DFT results

1. TlGeSe3 (P1): r2SCAN E_f -0.36 eV per atom
2. Ca2OSe (P4/nmm): r2SCAN E_f -2.48 eV per atom
3. Na2LiVO4 (P-1): r2SCAN E_f -2.37 eV per atom
4. Ge3MoN3 (P-1): r2SCAN E_f -0.20 eV per atom